DFT results

Crystal	Symmetry	Functional	Incompressibility [GPa]
SrInB₂O₆	R3̄	MACE-MPA-0 (machine-learned potential)	88
Ta₂MoC₂Si	I4mm	MACE-MPA-0 (machine-learned potential)	238
VPtSSe₃	Pm	rVV10	45
Ba₄Sc₄As₃P	I4mm	MACE-MPA-0 (machine-learned potential)	35
Hg₃SnSeTe₃	P4/mmm	LDA	61
CdAt₃	C2	r²SCAN	6
MgZnCd₂S₃Se	Cm	PBEsol	61
CaAuAs	P6₃mc	PET-OMAD-S (machine-learned potential)	57
MgNbPt₂	P4/mmm	PET-OMat-S (machine-learned potential)	158
Lu₂C₃N₆	C2/m	PET-MAD-S 1.6 (machine-learned potential)	107
In2PbBr2I2	C2/m	r²SCAN	15
Cs₂Ag₂HfSe₂S₂	C2	MACE-MPA-0 (machine-learned potential)	22
Ag₂Pt₅	I4/mmm	PET-MAD-S 1.6 (machine-learned potential)	166
NbTa₂Mo	Fm3̄m	PET-MAD-S 1.6 (machine-learned potential)	146
TiCoSb	P4/nmm	HSE06	156
HgZn₅S₃Se₃	P3m1	PBEsol	68
Ba2CaPbSe4	P2/m	PBEsol	46
Cs3KAu4	Pm-3m	PBEsol	11
TaMnIrAl	F4̄3m	PBEsol	255
Y₂AgSn	P4/mmm	PET-OMAD-S (machine-learned potential)	64
TiVC	Cm	PET-OMAD-S (machine-learned potential)	206
W₃Cr	Fm3̄m	SevenNet-l3i5 (machine-learned potential)	313
Hf₃TaC₄	I4/mmm	PBEsol	274
Ba₃MgO	Pm3̄m	AM05	33
NbMo	Imma	LDA	241
Sr2Cu2SiGe	P-6m2	PBEsol	61
CsKLi₄LaAcAs₄	Cm	PBEsol	31
Li3H3ICl2Br3	Cm	PBEsol	11
In5PAs2Sb2	Imm2	PET-OMat-S (machine-learned potential)	44
MgPdAgIn	F4̄3m	PBEsol	105
InSnSb	P3m1	rev-vdW-DF2	34
Ag2LaAs2	P-3m1	HSE06	72